Calculated properties

## Ti3ZrNb2N6 (P3m1)
TPSS results
density of states within about 0.4 eV of the Fermi energy: 0.425 states/eV per atom

## Ga₃O₄ (Fd-3m)
DFT (PBEsol) results
density of states within about 0.4 eV of the Fermi energy: 0.202 states/eV per atom

## C5Si7 (P3m1), at 6 GPa
GFN1-xTB (tight binding) results
density of states within about 0.4 eV of the Fermi energy: 0.165 states/eV per atom

## ordered PtS₀.₅Se₁.₅ (C2/m)
PBE+D3(BJ) results
density of states within about 0.4 eV of the Fermi energy: 0.216 states/eV per atom
energy relative to the Pm ordering: 0.786 meV per atom

## MnCd₃ (P4/mmm), strained +2.25% in shear between [100] and [001]
BLYP results
density of states within about 0.4 eV of the Fermi energy: 0.522 states/eV per atom
largest local magnetic moment (spin contribution): 3.855 Bohr magnetons

## ordered NiSi₀.₁₂₅Ge₀.₈₇₅ (Pm), (001)-plane biaxial strain: +2.4%, cell clamped out of plane
DFT (PBEsol) results
remark: doubtful: the average over energy may be far from the value at the Fermi level itself, and can even change the other way
density of states within about 0.4 eV of the Fermi energy: 0.313 states/eV per atom

## NbMo₃S₈ (Imm2)
r2SCAN+rVV10 results
remark: doubtful
density of states within about 0.4 eV of the Fermi energy: 0.228 states/eV per atom

## Au₂CuSn₃ (P-3m1), [1-100] axis strained uniaxially by +2%
PBE+D3(BJ) results
density of states within about 0.4 eV of the Fermi energy: 0.348 states/eV per atom

## TiNb₃Ru₈Al₄ (R-3m), +1.2% equibiaxial strain in (0001)
MS2 results
density of states within about 0.4 eV of the Fermi energy: 0.263 states/eV per atom
E_strain: 5.605 meV per atom
average in-plane stress (σ_xx + σ_yy)/2 (tensile > 0): 5.162 GPa

## Hf₂ZrNbO₈ (Amm2), +0.5% equibiaxial strain in (010)
rev-vdW-DF2 results
remark: doubtful: the average over energy may be far from the value at the Fermi level itself, and can even change the other way
density of states within about 0.4 eV of the Fermi energy: 0.303 states/eV per atom

## NbWTi₂O₈ (Imm2)
DFT (r2SCAN) results
density of states within about 0.4 eV of the Fermi energy: 0.583 states/eV per atom

## Ti2TaVO8 (Pmm2), +3% shear strain between [100] and [001]
DFT (PBEsol) results
density of states within about 0.4 eV of the Fermi energy: 0.305 states/eV per atom
spin polarization around the Fermi energy: 51.31 %
largest local magnetic moment (spin contribution): 1.300 Bohr magnetons
E_strain: 2.031 meV per atom
shear stress: 1.264 GPa